DFT results

HSE06 with spin-orbit coupling run on hexagonal K₂HgSn [P6₃/mmc] finished: ΔEg (smallest vertical gap minus band gap, HSE06 with SOC) = 0.12 eV, spin–orbit lowering of the HSE06 gap Eg = -0.37 eV, non-SOC HSE06 bandgap = 0.00 eV
HSE06 with spin-orbit coupling run on chalcopyrite ZnGeP2 [I-42d] finished: ΔEg (smallest vertical gap minus band gap, HSE06 with SOC) = 0.15 eV, spin–orbit lowering of the HSE06 gap Eg = 0.01 eV
HSE06 with spin-orbit coupling run on triclinic Ag₂ZnSiS₄ [P1] finished: ΔEg (smallest vertical gap minus band gap, HSE06 with SOC) = 0.04 eV, spin–orbit lowering of the HSE06 gap Eg = 0.02 eV
HSE06 with spin-orbit coupling run on tetragonal BaTh₂P₂Se₂ [I4̄] finished: ΔEg (smallest vertical gap minus band gap, HSE06 with SOC) = 0.00 eV, spin–orbit lowering of the HSE06 gap Eg = 0.12 eV
HSE06 with spin-orbit coupling run on orthorhombic Cu₂GeTeSe₂ [Imm2] finished: ΔEg (smallest vertical gap minus band gap, HSE06 with SOC) = 0.10 eV, spin–orbit lowering of the HSE06 gap Eg = 0.06 eV
HSE06 with spin-orbit coupling run on cubic Th₃Pt₄Sb₄ [P4̄3m] finished: ΔEg (smallest vertical gap minus band gap, HSE06 with SOC) = 0.14 eV, spin–orbit lowering of the HSE06 gap Eg = -0.05 eV
HSE06 with spin-orbit coupling run on cubic ordered Hg₀.₂₅Cd₀.₇₅Te [P4̄3m] finished: ΔEg (smallest vertical gap minus band gap, HSE06 with SOC) = 0.00 eV, spin–orbit lowering of the HSE06 gap Eg = 0.30 eV
HSE06 with spin-orbit coupling run on rhombohedral Na₃PbS [R3̄m] finished: ΔEg (smallest vertical gap minus band gap, HSE06 with SOC) = 0.14 eV, spin–orbit lowering of the HSE06 gap Eg = -0.51 eV, non-SOC HSE06 bandgap = 0.00 eV